bare (111) face of copper, reaction Ru(tmm)(CO)3 → Ru(tmm)(CO)2* + CO* (Ru(tmm)(CO)3 = tricarbonyl(trimethylenemethane)ruthenium) at a full inhibitor layer of butyl(dimethylamino)dimethylsilane (bound by SiMe2(nBu)(NMe2) → SiC8H20N* + ½ H2; 1.3 per nm²), slab cell with a surface area of 1.48 nm²
functional: r2SCAN+rVV10
remark: the inhibitors move aside, over an unknown barrier
Bader atomic charge of the Cu atom taking part in the reaction, at the transition state: 0.14 e
Bader atomic charge of the Ru atom taking part in the reaction, at the transition state: 0.64 e
Bader atomic charge of the C atom taking part in the reaction, at the transition state: 0.83 e